## Ag grain-boundary diffusion in the (11-22)[1-100] symmetric tilt GB of HCP Ru
r²SCAN results
remark: this method missed its lab check
migration energy of the substitutional silver–ruthenium vacancy complex along [1-100]: 2.17 eV
migration energy of the substitutional silver–ruthenium vacancy complex along [11-2-3]: 1.65 eV